Computed values

(010)-oriented BeHg₅Te₆ surface (Cm), slab thickness = 20.2 Å / HSE06 hybrid DFT / calculated smallest direct gap 0.988 eV
AuSnBi (F-43m), neutral antisite gold on the tin sublattice, pure-element reservoirs, 24-atom supercell / SevenNet-l3i5 (machine-learned potential) / formation energy -0.01 eV
Sn₃Si₃N₈ (Cc) / r2SCAN meta-GGA / volume 13.3 Å³ per atom
Ga₄P₃As (P222₁), germanium atom occupying an arsenic lattice site, 1 of 4 replaced / r2SCAN meta-GGA / substitution energy 1.57 eV
Sc4Pd2NiZn (R-3m), neutral Ni vacancy, 32-atom cell / r2SCAN+rVV10 / density of states within about 0.4 eV of the Fermi level 0.681 states/eV per atom
(100)-oriented Fe₂NiGa surface (I4/mmm), slab thickness = 3.5 Å / BEEF-vdW (remark: doubtful: it includes the strain energy of another functional's geometry) / surface energy 1.88 J/m²
SnGe₅Si₂ (Pmm2), antimony atom occupying a tin lattice site, 1 of 4 replaced / GGA-PBEsol / substitution energy 0.67 eV
MgCdSSe (Cm), sodium atom occupying a magnesium lattice site (next to 1 S and 3 Se), 1 of 8 replaced / HSE06 hybrid DFT / calculated widest gap near the Fermi level 2.057 eV / calculated gap between filled and empty levels 0.000 eV / net spin moment of the cell 1 μB / largest spin moment on one atom 0.265 μB
(10-10)-oriented MgYNi₂Ga₂ surface (P-3m1), slab thickness = 7.2 Å / vdW-DF2 / work function 4.21 eV
Ti₄IrCu (P4/mmm) / r2SCAN+SOC / density of states within about 0.2 eV of the Fermi level 0.505 states/eV per atom
LuScO3 (Pnma), (100) surface, 11.3 Å film / HSE06 hybrid DFT / calculated band gap 4.63 eV
Ti3Rh6Sn2Ge (Immm) / r2SCAN+SOC / density of states within about 0.4 eV of the Fermi level 0.489 states/eV per atom / energy of mixing from TiRh2Sn and TiRh2Ge in the I4/mmm structure 1.997 meV/atom